We ran GGA-PBEsol on randomly distributed Zn_Ru substitutional defects in hexagonal Ru (space group P6₃/mmc) (concentration of 6.2 per 100 host sites) and found that its typical Zn–Zn nearest-neighbor distance is 3.56 Å, its typical separation of Zn from its nearest Ru neighbour is 2.64 Å and its typical Ru–Ru nearest-neighbor distance is 2.60 Å.